Computed values

According to r2SCAN+rVV10//rev-vdW-DF2, the elementary step CH₃OH* → CH₃O* + H* on C₂H₅-covered Ru(10-15) with 5.9 preadsorbed C₂H₅ per nm² (1.35 nm² cell) (remark: the same calculation in rev-vdW-DF2 missed its lab check on clean surfaces' barriers; the layer rearranges into a higher form than its reference, and a lower one may exist; the layer rearranges into a lower form than its reference; the layer has a lower arrangement that the search missed; the search may have missed a lower arrangement of the layer) has an ETS − E(separately adsorbed products) of 1.13 eV.